formula	space group	case	method	N(E) within ~0.4 eV of EF [states/eV per atom]
MgSc3Ru2	P4/mmm	Ni substituting for Ru, 1 in 8	r2SCAN meta-GGA	0.518